Computed values

A surface Ta atom (bonded to 10 Ta, and to Ti of the adsorbate; level with the adsorbate-free surface's top heavy atom) beside the adsorbed product of the step Ti(NMe2)4 → Ti(NMe2)3* + NMe2* on bare Ta(110) surface (coverage 0.81 per nm²) was studied in r²SCAN on r²SCAN+rVV10 geometries (remark: the product may have lower forms), where its Bader charge of Ta (ground state) equals -0.30 e and its Bader charge of Ta (with the core hole, counting its charge) equals -1.06 e.